WC predicts that MgTiO3 [Cmc21] has a calculated minimum direct band gap of 2.508 eV. Measurements on MgTiO3 (R-3) find a band gap of 3.7 eV (298 K). hybrid DFT (HSE06) gives tetragonal Mg2Zr2Cd [I4/mmm, #139] (remark: without LO-TO splitting) a top zone-centre optical mode of 252 cm-1. HSE06+BSE gives monoclinic MgTiSiO5 [Cc, #9] a binding energy of the lowest zero-momentum exciton of 1.198 eV, an EX (lowest bright state) of 3.568 eV and a refractive index at λ = 589 nm from the Bethe–Salpeter equation of 2.129. DFT (r2SCAN) gives tetragonal HfZn2Sb [I-4m2, #119] a density of 9.834 g/cm³, a mean nearest-neighbour distance of 2.818 Å, a lattice constant a of 3.985 Å, a lattice constant c of 9.167 Å and a ⟨dNN⟩ (Hf site, 12-fold coordination) of 2.964 Å. DFT (PBEsol) gives orthorhombic Ca2CuAuZn4Sn2 [Amm2, #38] a formation enthalpy of -0.3 eV atom⁻¹. hybrid DFT (HSE06) predicts that tetragonal Pt2RhAl [P4/mmm, #123] has a V/N of 14 Å³ per atom. hybrid DFT (HSE06) gives Cr2Zn [I4/mmm] (on the lattice of Cr2Al) (remark: without LO-TO splitting) a top zone-centre optical mode of 338 cm-1. hybrid DFT (HSE06) gives Mg2LaYNi4Ga4 [C2/m] a V/N of 17 Å³ per atom.